At the r²SCAN on HSE06 geometries level, Ge_Zr-Ge_Zr in baddeleyite (ZrO2) (charge -1, spin 1/2, about C1 symmetry, nucleus: O with 3 Zr at 2.13 to 2.18 Å, 2.54 Å from the atom with the most spin) (remark: this charge is never the stable one; in a test radical the isotropic part was over 25% off the all-electron value) shows an a_iso(¹⁷O) of -76.5 MHz and an A_dip(¹⁷O) (A∥ = A_iso + 2A_dip) of -13.4 MHz.